Simulation summary

Task: estimate the M06-SX result for ordered Cd0.5Mg0.5S0.25Te0.25Se0.5 in Amm2 (remark: doubtful: it includes the strain energy of another functional's geometry).
Answer: mixing energy relative to Cd2Mg2SSe3 and Cd2Mg2STe3 in the Amm2 structure 15.39 meV/atom